First-principles data

* BaAgCuGeSe4 (I-4): r2SCAN+rVV10 magnetization M 0.00 Bohr magnetons per atom
* triclinic Cs2Se2O7 (P1): r²SCAN magnetization M 0.00 Bohr magnetons per atom
* Al2Te3 (P3m1): r2SCAN+rVV10 magnetization M 0.00 Bohr magnetons per atom
* orthorhombic Zr5O2N4I4 (Pmm2): r2SCAN+rVV10 magnetization M 0.00 Bohr magnetons per atom
* monoclinic Cu2RhO2F (C2/m): r²SCAN (remark: the magnetic order is undecided) magnetization M 0.02 Bohr magnetons per atom
* monoclinic Zr2WO7 (C2/m): r2SCAN+rVV10 magnetization M 0.00 Bohr magnetons per atom
* monoclinic Ni4V4SbTe7 (Pm): r2SCAN+rVV10 magnetization M 0.00 Bohr magnetons per atom
* orthorhombic GeRuO4 (Cmmm): r²SCAN magnetization M 0.00 Bohr magnetons per atom
* monoclinic Sb2F5 (P21): r2SCAN+rVV10 magnetization M 0.00 Bohr magnetons per atom
* triclinic ScZr3N5 (P-1): r²SCAN magnetization M 0.00 Bohr magnetons per atom
* trigonal W3SiN6 (P-3m1): r²SCAN magnetization M 0.00 Bohr magnetons per atom
* CaCu3O4 (Pm-3n): HSE magnetization M 0.00 Bohr magnetons per atom